Computed values

When Ba₂ZnP₂ [Ibam] is calculated with DFT-r2SCAN, the bulk modulus is 44 GPa. When KNaRuOsO₆ [R3̄] is calculated with r²SCAN+rVV10, the volume is 13.3 Å³ per atom. We ran r²SCAN+rVV10 on Bi₃As [R3̄m] and found that its shear modulus μ is 18 GPa and its Young's modulus E is 45 GPa. When ordered Cs₀.₈₇₅Na₀.₁₂₅Pb [Pa3̄] is calculated with r²SCAN+rVV10, the shear modulus μ is 5 GPa and the Young's modulus E is 13 GPa. We ran ensemble Monte Carlo (on r²SCAN's valleys corrected by HSE06, with an input set by hand) on LiIn₂AsS₂ [I4̄m2] (bands: hse06, direction: fastest, kelvin: 300, field: 100, length: 50, mass: 0.085, alpha: 1.36) (remark: with an input chosen by hand) and found that its maximum of the electron velocity–field curve is 2.41 10⁷ cm/s, its electric field to reach 90% of the maximum electron drift velocity is 22 kV/cm, its threshold field Eth for peak electron velocity is 30 kV/cm, its electron drift velocity reduction from E_peak to 2E_peak is 34 %, its electron drift velocity under an applied field of 100 kV/cm is 1.10 10⁷ cm/s and its mean electron energy ⟨E⟩ (F = 100 kV/cm) is 0.870 eV. We ran isotropic Eliashberg theory in r²SCAN on Zr₄Zn₂O [C2/m] and found that its Tc (isotropic Migdal–Eliashberg) is 6.2 K. We ran DFT-r2SCAN on the (101̄0) face of Mg₂HgSe₃ [P3m1] and found that its surface energy γ is 0.51 J/m2. When LaErSc2O6 [Pmc21] is calculated with DFT-r2SCAN, the enthalpy of formation is -3.85 eV per atom. When Cr₁₂O₁₇ [C2] is calculated with r²SCAN+U, the net magnetization is 0.00 Bohr magnetons per atom. When the (0 0 1) face of ordered Sr₀.₇₅Ca₀.₂₅B₂O₄ [P2] is calculated with DFT-r2SCAN, the surface energy γ is 0.38 J/m2. We ran DFT-r2SCAN on Nb₃Re [Pm3̄n] and found that its net magnetization is 0.00 Bohr magnetons per atom. When Cu₃TeS₂ [Imm2] is calculated with DFT-r2SCAN, the shear modulus μ is 13 GPa and the Young's modulus E is 37 GPa.